Computed values

* a-HfO$_2$ (6.7 OH/nm²), reaction Hf(NMe2)4 → HfC8H24N4(H)* (in which the surface's O-H bond parts, with what it took from the surface in brackets; Hf(NMe2)4 = tetrakis(dimethylamido)hafnium) at a full inhibitor layer of 1,2-ethanedithiol (bound by ethanedithiol + OH* → C2H5S2* + H2O; 3.3 per nm²), less one molecule per cell,, 1.19 nm² cell: HSE06-D3(BJ)//r²SCAN+rVV10 (remark: not checked against measurements; one patch of a glass that a learned potential made) E(adsorbed products) − E(separated reactants) -1.86 eV